- LaNi<sub>2</sub>Ga (P6<sub>3</sub>/mmc, No. 194): GGA-PBEsol softest optical mode frequency at q = 0 (negative if unstable) 49.10 1/cm, phonon resistivity ρ<sub>ph</sub> perpendicular to c at room temperature 23.37 micro-ohm cm, phonon resistivity ρ<sub>ph</sub> parallel to c at room temperature 51.72 micro-ohm cm, λ<sub>ep</sub> 0.519, electron mean free path λ (300 K) 4.223 nm
- CeIrPt (Imma): HSE enthalpy of formation -0.99 eV per atom
- ScSbNi<sub>2</sub>O<sub>6</sub> (R3, No. 146): SevenNet-l3i5 (machine-learned potential) (remark: not the ground state) volume per atom 11.2 A^3/atom
- Ca<sub>2</sub>In<sub>3</sub>GaTe<sub>8</sub> (Pm, No. 6), +3.6% biaxial strain in (010), no Poisson relaxation: r²SCAN calculated band-gap energy 1.15 eV
- SrCdC2N4 (R-3m), 1 + 1 superlattice: PET-OMat-S (machine-learned potential) Voigt–Reuss–Hill shear modulus 15.40 GPa, Young's modulus E in the Hill approximation 42.92 GPa, elastic constant C<sub>11</sub> 78.19 GPa, elastic constant C<sub>12</sub> 44.28 GPa, elastic constant C<sub>13</sub> 62.06 GPa, elastic constant C<sub>33</sub> 158.5 GPa
- KClF<sub>2</sub> (R-3m, No. 166): GGA-PBEsol (remark: without LO-TO splitting) highest phonon wavenumber at q = 0 (without LO–TO splitting) 462 1/cm
- NbPd2 (Immm): r²SCAN D(E) averaged from about 0.2 eV below to about 0.2 eV above E<sub>F</sub> 0.589 states/eV per atom, Fermi-surface average of v<sub>F</sub> 5.713 10⁵ m/s
- Pd<sub>3</sub>Al<sub>2</sub> (I4/mmm, No. 139): DFT-LDA calculated band-gap energy 0.00 eV
- Zr<sub>4</sub>P<sub>2</sub>Se<sub>3</sub>S (Pm, No. 6), -1.5% axial strain in the [100] direction: r2SCAN+D3(BJ) volume per atom 21.7 A^3/atom
- Au<sub>2</sub>In (Fd-3m, No. 227): WC enthalpy of formation -0.03 eV per atom
- HfNbInAl (P4mm): HSEsol (remark: without LO-TO splitting) highest phonon wavenumber at q = 0 (without LO–TO splitting) 335 1/cm
- Cr<sub>3</sub>MnGa<sub>2</sub> (P4mm, No. 99): DFT-LDA D(E) averaged from about 0.2 eV below to about 0.2 eV above E<sub>F</sub> 0.721 states/eV per atom